DFT results

According to rev-vdW-DF2, Ag substituting for one Si atom at a depth of 6.1 Å in Si-terminated CoSi2(111) has a height of Ag above the clean surface's top atoms of -6.03 Å, a displacement of Ag from the lattice site of 0.07 Å, a distance from Ag to the nearest Co of 2.42 Å, a distance from Ag to the nearest Si of 2.71 Å, a Bader charge of Ag of -0.16 e and a largest displacement of a host atom of 0.19 Å.
At the rev-vdW-DF2 level, the reaction Ta(HI)(NH)I* → Ta(NH)I* + HI* on N-terminated ε-TaN(10-11) (remark: this method puts whole depositions too far uphill) shows a reaction energy (each species adsorbed separately) of -0.27 eV.
At the RPBE//PBE0-D3(BJ) level, the gas-phase reaction IrI3 → IrI2 + I (remark: not checked against measurements; a ground state's spin is unsure; spin-orbit coupling is treated only roughly) shows a reaction enthalpy at 298 K of 166.5 kJ/mol.
At the r²SCAN + a wind-force scattering model level, the impurity-diffusion jump of one indium atom into a neighboring ruthenium vacancy in ruthenium (Ru) [P63/mmc, #194] (2.7 Å hop along (1, 1, 0) in fractional coordinates) (remark: this method missed its lab check; its sign is often wrong in transition metals) shows an electron-wind coefficient K, the wind's effective charge times the resistivity (negative if pushed along the electron flow) (current along the jump) of 57 μΩ cm.
According to scalar-relativistic r²SCAN, an isolated neutral Pd–Re atom pair (lowest-energy electronic state found) has an energy of the next electron configuration found above the lowest (0.9 Å apart) of 0.24 eV, an energy of the next electron configuration found above the lowest (1 Å apart) of 0.26 eV, an energy of the next electron configuration found above the lowest (1.2 Å apart) of 0.21 eV, an energy of the next electron configuration found above the lowest (1.3 Å apart) of 0.51 eV, an energy of the next electron configuration found above the lowest (1.4 Å apart) of 0.57 eV and an energy of the next electron configuration found above the lowest (1.5 Å apart) of 0.22 eV.
At the transition-state theory on HSE06-D3(BJ)//r²SCAN+rVV10 level, the reaction N-H* + Hf(MeCp)2Me2 → N-Hf(MeCp)2Me* + CH4 (Hf(MeCp)2Me2 = dimethylbis(methylcyclopentadienyl)hafnium) at a full inhibitor layer of acetylacetone (enol) (bound by Hacac + NH2* → C5H7O2* + NH3; 3.4 per nm²) on amorphous Si3N4 with 4.3 NH2 and 4.3 NH per nm² (1.16 nm² cell, gas at 10 Pa) (remark: not checked against measurements; from a constrained structure, not a true saddle; its edge-sharing tetrahedra may be unusually reactive; one patch of a glass that a learned potential made; the slab has a lower form; with estimated vibrations) shows a log10 of the rate constant of the reaction from the adsorbed state in s⁻¹ (250 °C) of -71.4.
According to optB88-vdW//rev-vdW-DF2, the surface reaction H2_ads + O_ads → OH_ads + H_ads on W(110) (remark: not checked against measurements) has a reaction energy (each species adsorbed separately) of 0.27 eV.
According to r²SCAN + one-dimensional multiphonon theory with HSE06 coupling, a missing Zr atom in HZO (HfZrO4) [Pc, #7] (spin state with total moment 1 μB for defect charge -1 and 0 μB for defect charge -2) (remark: the host also self-traps holes; from an extrapolated curve; near or past the s-wave limit, so it only shows fast capture; such values missed their lab check badly, and real capture can be far faster) has a direct multiphonon capture cross-section at 300 K (hole capture at charge -2) of 3.6e-13 cm².
At the HSE06 level, B on Si's site next to Zn on Si's site in diamond cubic Si [Fd-3m] (charge 0, spin 1/2, about Cs symmetry, nucleus: Si with 4 Si at 2.35 to 2.37 Å, 2.35 Å from the atom with the most spin, mean of 2 alike) (remark: the ground state is unsure; probably depends on the cell's size; the isotropic part lacks core polarization) shows a principal ²⁹Si hyperfine value (smallest in size) of -0.44 MHz, a principal ²⁹Si hyperfine value (middle in size) of 0.47 MHz and a principal ²⁹Si hyperfine value (largest in size) of -15.5 MHz.
At the PBE0-D3(BJ)//ωB97X-D3(BJ) level, gaseous C2H3Cl (name: chloroethylene) (remark: not checked against measurements; the ion is at best metastable) shows an adiabatic electron affinity (the anion is in loosely held pieces) of -0.13 eV.
At the RPBE + dilute-defect thermodynamics with r²SCAN vibrations level, a Cu antisite on the Al site in Cu2Al3 [P-3m1, #164] (site symmetry -3m., multiplicity 1) (remark: not checked against measurements) shows a log10 of the equilibrium concentration per lattice site at 400 °C (stoichiometric crystal) of -2.1, a log10 of the equilibrium concentration per lattice site at 400 °C (0.2 at.% excess Al) of -2.2 and a log10 of the equilibrium concentration per lattice site at 400 °C (0.2 at.% excess Cu) of -2.1.
According to r²SCAN + Landauer transport, Cl on Si sites of the (113) twin boundary in the C54 polymorph of TiSi2 (1.4 solutes/nm², a < b < c setting) (remark: this method missed its lab check on pure metals' clean boundaries; may not be converged) has a specific resistance added to the clean boundary's of 0.4 fΩ m², a specific resistance of 2.07 fΩ m², a mean electron reflection probability of 55.4 % and a Landauer conductance per area of 0.2678 ×10¹⁵ S/m².
At the PBEsol level, diffusion of the O vacancy along the (101) twin boundary in monoclinic HfO2 (charge state q = +2) (remark: not checked against measurements; no finite-size charge correction) shows a migration barrier (along [010]) of 1.21 eV, a migration barrier (along [-101]) of 0.77 eV and a migration barrier in the easiest direction minus the bulk's of -0.01 eV.
At the RPBE level, germanium (Ge) [Fd-3m, #227] (stretched equally in all directions within (110), thickness unconstrained) (remark: not checked against measurements) shows an ideal biaxial strength (first peak of the true stress) of 9.12 GPa and an engineering biaxial strain at the peak stress of 16 %.
According to HSE06-D3//r²SCAN+rVV10, SiCl4 on H-terminated diamond(100)-(2×1), one H per dimer atom (0.99 intact molecules per nm²) (remark: not checked against measurements) has an adsorption energy (negative if bound) of -0.41 eV.
According to LAK on r²SCAN geometries, an In atom (neighbours O at 2.03, 2.18, 2.18, 2.22 and 2.38 Å; nearest metal Zn at 2.97 Å; 2.14 Å from the defect) at an O vacancy (charge +1; the missing O was bonded to 1 In, 1 Ga and 1 Zn; nearest metals Ga at 2.1 Å, In at 2.1 Å, Zn at 2.5 Å, Zn at 3.2 Å and Ga at 3.4 Å) in non-crystalline In–Ga–Zn oxide with [In]:[Ga]:[Zn] = 1:3:6 (remark: a learned potential made the glass; this form is never the stable one in HSE06) has a net s spin on the atom (in its PAW sphere) of 0.016 electrons, a net p spin on the atom (in its PAW sphere) of 0.010 electrons and a net d spin on the atom (in its PAW sphere) of 0.003 electrons.
According to PBEsol, zinc diffusion along the Σ5 (210)[001] symmetric tilt grain boundary in fcc aluminum (remark: the same calculation in r2SCAN missed its lab check) has an energy of the substitutional Zn above the most stable state of Zn there of 0.01 eV, an energy of the pair of substitutional Zn and a vacancy on Al sites above the most stable state of Zn there of 0.41 eV and an energy of the Zn interstitial or interstitialcy above the most stable state of Zn there of 0.00 eV.
At the LDA level, HfO2 (polar orthorhombic Pca2₁) doped with B on 12.5% of the cation sublattice and charge-balanced by vacancies on 3.12% of O sites (zero pressure, single Hf28B4O62 SQS realization, uniform (no nucleation or domain walls) switching via Pbcm with through-plane O displacement past the cations) (remark: the same calculation in r2SCAN+rVV10 missed its lab check; real films switch at far lower fields) shows an intrinsic coercive field from the path's steepest slope (forward) of 40.4 MV/cm and an intrinsic coercive field from the path's steepest slope (backward) of 47.5 MV/cm.
At the transition-state theory on optB88-vdW//r²SCAN+rVV10 level, the reaction MoO2Cl2 → MoO2Cl* + Cl* on clean Pt(111) (10 Pa gas pressure, 1.07 nm² cell) (remark: r2SCAN+rVV10 missed its lab check on sticking probabilities; a higher saddle may lie on the way; a lower path may exist; its electronic state is in doubt; the adsorbed molecule has a nearly broken bond; the product can fall back, so it assumes a further step that takes 1 s) shows a log10 of the net rate per site in s⁻¹, ignoring competing reactions (150 °C) of 1.2, a log10 of the net rate per site in s⁻¹, ignoring competing reactions (250 °C) of -1.4, a log10 of the net rate per site in s⁻¹, ignoring competing reactions (350 °C) of -3.3 and a log10 of the net rate per site in s⁻¹, ignoring competing reactions (450 °C) of -4.6.
According to ωB97M-V//ωB97X-D3(BJ), the gas-phase ion-pair formation e⁻ + TiCpBr3 → TiBr3⁻ + Cp⁺ + e⁻ (remark: not checked against measurements) has a thermochemical threshold energy at 0 K of 8.87 eV.
At the B2GP-PLYP-D3(BJ)//ωB97X-D3(BJ) level, the gas-phase EI fragmentation pathway CF3CHF + e⁻ → CF3CF + H⁺ + 2e⁻ (parent molecule: 1,2,2,2-tetrafluoroethyl radical) (remark: not checked against measurements) shows a thermochemical threshold energy at 0 K of 17.75 eV.
According to ωB97M-V//ωB97X-D3(BJ), the gas-phase dissociation Al(allyl)3⁺ (rearranged) → Al(allyl)2⁺ + allyl (remark: not checked against measurements) has a dissociation energy at 0 K of 0.87 eV.
At the r²SCAN+rVV10//rev-vdW-DF2 level, the reaction Ti(CH3NCH2)* → Ti* + CH3NCH2* on Si/Ti-terminated Ti5Si3(0001) (remark: this method puts whole depositions too far uphill; run without spin, with rev-vdW-DF2's change with spin added; the program warned about an electronic state) shows a reaction energy (each species adsorbed separately) of 0.26 eV.
According to RPBE//rev-vdW-DF2, the reaction SiCl2CH3* → CH3* + SiCl2* on Co/Si-terminated CoSi(100) has an activation barrier from the adsorbed reactant of 1.14 eV.